Compound	Symmetry	Functional	Remark	Net moment [μB/atom]
PtTiSc	Pnma	r²SCAN	-	0.00
EuF2	P63mc	r²SCAN	-	2.33
CrBa<sub>2</sub>CsTe<sub>5</sub>	Amm2	r²SCAN+rVV10	the magnetic order is undecided	0.32
AuLiCs<sub>2</sub>I<sub>6</sub>	I4/mmm	r²SCAN+rVV10	-	0.00
CsAg2Sb	I41/amd	r²SCAN	-	0.00
elpasolite TiNaK<sub>2</sub>F<sub>6</sub>	-	r²SCAN	the magnetic order is undecided	0.10
HfLu<sub>2</sub>BaO<sub>6</sub>	R3	r²SCAN	-	0.00
Hf<sub>2</sub>SrBaTe<sub>6</sub>	Pmn2<sub>1</sub>	r²SCAN+rVV10	-	0.00
Mn3PrTe2O12	#1	r²SCAN	4f moments left out; the magnetic order is undecided	0.00
actinium phosphide	Fm-3m	HSEsol	-	0.00
CoLi<sub>2</sub>O<sub>2</sub>	I-4m2	r²SCAN+rVV10	-	0.30
BiC6F3	P3m1	r²SCAN+rVV10	-	0.00